DFT results

HfZrGe2O8 (C2, #5), In substituting for Ge (site 2 of 2), 1/4 substitution by PET-OMat-S+D3(BJ) (machine-learned potential) → substitution energy 2.70 eV
cubic SrTiO3 (Pm-3m), Ga substituting for Ti, 1 in 8 by GGA-PBE → substitution energy 5.68 eV
Li (P-3m1, #164), substitutional Sc, 1/72 substitution by r²SCAN (remark: doubtful: it includes the strain energy of another functional's geometry) → substitution energy 1.09 eV
Mo4S3Te5 (Cm, #8), Se substituting for S (site 3 of 3), 1/6 substitution by r²SCAN+rVV10 → substitution energy 0.41 eV
W3MoSSe7 (P3m1, #156), Re substituting for W (site 3 of 3), 1/9 substitution by GGA-PBE (remark: doubtful: it includes the strain energy of another functional's geometry) → substitution energy 1.52 eV
GeSiCSn (R3m), As substituting for Sn, 1 in 7 by MACE-MPA-0 (machine-learned potential) → substitution energy 0.96 eV
Y2CN3Br (Cmmm, #65), O substituting for N (next to 4 Y), 1/12 substitution by GGA-PBE → substitution energy -2.60 eV
Sc2InN3 (P-3m1, #164), C substituting for N (next to 6 Sc), 1/12 substitution by GGA-PBEsol → substitution energy 3.93 eV
InGaSSe (R3m, #160), As substituting for Se, 1/7 substitution by MACE-MPA-0+D3(BJ) (machine-learned potential) → substitution energy 1.51 eV
Ge5SiN8 (Pm), Bi substituting for Ge (site 1 of 5), 1 in 10 by GGA-PBE (remark: doubtful: it includes the strain energy of another functional's geometry) → substitution energy 4.33 eV
Na3SbSeS3 (R3m), Ti substituting for Sb, 1 in 4 by GGA-PBE → substitution energy -2.15 eV
La2PbS4 (I-42d, #122), Al substituting for Pb, 1/4 substitution by GGA-PBE (remark: doubtful) → substitution energy -0.05 eV